First-principles data

crystal; symmetry; method; remark; mixing energy relative to NbPt2Al5 and TaPt2Al5 in the I4/mmm structure [meV atom⁻¹]
Al10NbPt4Ta; Cmmm; PET-OMat-S (machine-learned potential); doubtful: the cells may differ in a second way, such as a distortion that only some of them made, so their differences needn't come from the stated change; 10.35